First-principles data

cassiterite (tin dioxide), Pd_Sn, charge +1, spin 1/2, about C2v symmetry, nucleus: Sn with 6 O at 2.06 to 2.07 Å, 3.71 Å from the atom with the most spin, mean of 2 alike / r²SCAN on HSE06 geometries (remark: the isotropic part lacks core polarization) / isotropic ¹¹⁹Sn hyperfine coupling a 12.0 MHz / axial ¹¹⁹Sn hyperfine coupling b (A∥ = a + 2b) -0.37 MHz